Computed values

When an O atom (bonded to 1 Ga and 3 Zn; 2.96 Å from the defect) at interstitial H (charge -1; as H on metal; nearest metals Zn at 1.6 Å, Ga at 2.4 Å, Ga at 2.6 Å, Zn at 3.3 Å and Zn at 3.4 Å) in InGaZnO4 quenched into the amorphous state at 270 K ps⁻¹ is calculated with HSE06 on r2SCAN geometries (remark: such values missed their lab check; a learned potential made the glass; usually not the lowest form at this charge; includes a lasting rearrangement of the glass), the quadrupole coupling C_Q of ¹⁷O is -2.81 MHz.